Crystal	Symmetry	System	Functional	Bulk modulus K [GPa]	observed
PbTiO$_3$ (lead titanium oxide)	#221	in the BaTiO$_3$ lattice	PET-MAD-S 1.6 (machine-learned potential)	154	unstrained PbTiO3 (P4mm): bulk modulus 81.56 GPa